{"formula": "α-SnO", "sg": "P4/nmm", "case": "interstitial Na", "xc": "DD-RSH-CAM + a hydrogenic model with r2SCAN's band mass", "remark": "an unsure finite-size correction; a lower state may be missing; the host's gap may be too wide; this method missed its lab check", "transition level above valence band (+1/0) [eV]": 0.55}
{"formula": "monoclinic ZrO2", "sg": "P21/c", "case": "Tc_Zr center, net magnetization 1 μB (q = -2), 2 μB (q = -3)", "xc": "DFT-HSE06", "remark": "the spin is unsure; a lower electronic state was found; one charge is never the lowest (negative U); such energies were too low in their lab check", "vertical photoionization energy (electron release from charge -3) [eV]": 2.08}